First-principles data

| crystal | method | remark | surface reaction energy ΔE, each adsorbate in its own cell [eV] |
|---|---|---|---|
| conversion of surface-bound N(CH3)2 and N2H4 into surface-bound HN(CH3)2 and NH2NH on Mo(110) | RPBE//rev-vdW-DF2 | not checked against measurements | -0.64 |
| the reaction NH2* + O* → NH* + OH* on Ru(10-11) | r2SCAN+rVV10//rev-vdW-DF2 | not checked against measurements | -0.13 |